zinc blende cadmium telluride [F-43m], C substituting for Cd (CCd) by DD-RSH-CAM -> nearest-neighbor C-Te distance (charge state +2) 2.26 Å, off-center displacement of C (charge state +2) 0.03 Å, nearest-neighbor C-Te distance (charge state +1) 2.31 Å, off-center displacement of C (charge state +1) 0.03 Å, nearest-neighbor C-Te distance (charge state 0) 2.39 Å, off-center displacement of C (charge state 0) 0.06 Å